Computed values

r²SCAN gives the 11 non-hydroxyl O atoms (those within 4 Å of the defect) at interstitial H (charge +1; as a hydroxyl; nearest metals Ga at 2.3 Å, Ga at 2.6 Å, In at 2.7 Å, Ga at 2.9 Å and Ga at 3.1 Å) in amorphous InGaZnO4 of low density (4.75 g/cm³) (remark: not checked against measurements; a learned potential made the glass; includes a lasting rearrangement of the glass; without the cell's charged background, about 0.2 eV higher per unit of positive charge) a mean initial-state ΔEB(O 1s) relative to the same atoms with no defect of 0.23 eV.